First-principles data

1. Mn7Ge [Fm-3m]: PET-OMat-S (machine-learned potential) ΔHf -0.03 eV atom⁻¹
2. Lu3C2 [P-3m1]: PET-MAD-S 1.6 (machine-learned potential) ΔHf -0.55 eV atom⁻¹
3. MnCo5Ga4 [P4/mmm]: MACE-MPA-0 (machine-learned potential) ΔHf -0.26 eV atom⁻¹
4. MgAg2ZrSe4 [I-4]: PBEsol ΔHf -0.71 eV atom⁻¹
5. Pb3Ni2O5 [Cmmm]: r²SCAN+rVV10 ΔHf -1.03 eV atom⁻¹
6. Ga4Al3PAs6 [R3m]: r²SCAN ΔHf -0.54 eV atom⁻¹
7. AgNa2Cl3 [P-3m1]: r²SCAN ΔHf -1.60 eV atom⁻¹
8. NaAc2FeO6 [Fm-3m]: HSE06 (remark: not the ground state; doubtful: it includes the strain energy of another functional's geometry) ΔHf -2.41 eV atom⁻¹
9. GeMnSe4 [C2/m]: SevenNet-0 (machine-learned potential) (remark: doubtful: it includes the strain energy of another functional's geometry) ΔHf -0.27 eV atom⁻¹
10. SnTe2 [P63mc]: optB88-vdW (remark: doubtful: it relaxed to a cell whose proportions differ from the given one's by over 8%) ΔHf -0.14 eV atom⁻¹
11. SrCd2Br6 [C2/m]: PBEsol+D3(BJ) (remark: doubtful: it includes the strain energy of another functional's geometry) ΔHf -1.45 eV atom⁻¹
12. Y2PdCu3Ga4 [P-4m2]: PET-OMat-S (machine-learned potential) ΔHf -0.53 eV atom⁻¹